TiNi2 (Cmcm) by HISS (remark: doubtful) -> mean atomic volume 12.0 Å3/atom
CsRbCd2P2 (P4mm) by r²SCAN+D4+SOC -> formation energy -0.44 eV/atom
SnAg4Mg (F-43m), on the lattice of MgCu4Sn by r²SCAN (remark: without LO-TO splitting) -> top zone-centre optical mode 468 cm⁻¹
SnHfS2Se2 (C2/m) by HSE (remark: doubtful: it includes the strain energy of another functional's geometry) -> formation energy -0.98 eV/atom
NbTa3CN3 (Pm) by v2-sregTM -> D(E) averaged from about 0.2 eV below to about 0.2 eV above EF 0.413 states/eV per atom
Sn3SiGe4 (Amm2) by SevenNet-0 (machine-learned potential) -> wavenumber of the lowest-lying optical phonon at the Brillouin zone centre (negative if imaginary) 35.82 cm⁻¹
Zn3S2Se (I-4m2), -0.5% biaxial strain in the (100) plane by BLYP+D3(BJ) -> mean atomic volume 20.9 Å3/atom
MgNiZn (Imma) by SCAN+rVV10 -> D(E) averaged from about 0.2 eV below to about 0.2 eV above EF 0.411 states/eV per atom
VTi2Si3 (Amm2), at 12 GPa by r²SCAN (remark: without LO-TO splitting) -> top zone-centre optical mode 457 cm⁻¹
RaCd2Sb2 (P-3m1), on the lattice of RaCd2As2 by GGA-PBEsol -> theoretical band-gap energy 0.35 eV
Ti6ZnSi (P-6m2) by GGA-PBEsol -> formation energy -0.34 eV/atom
PtRh2 (Cmcm) by HISS -> D(E) averaged from about 0.2 eV below to about 0.2 eV above EF 0.995 states/eV per atom
W2Nb5 (R-3m) by DFT-LDA -> D(E) averaged from about 0.2 eV below to about 0.2 eV above EF 0.991 states/eV per atom
HfGe3S2Se6 (Pm) by BEEF-vdW -> D(E) averaged from about 0.4 eV below to about 0.4 eV above EF 0.241 states/eV per atom
AlCuS2 (Pm), at 0.5 GPa by HSE06+D3(BJ) -> wavenumber of the lowest-lying optical phonon at the Brillouin zone centre (negative if imaginary) 115.5 cm⁻¹
In2SiGeO7 (P2_1) by HSE -> formation energy -2.01 eV/atom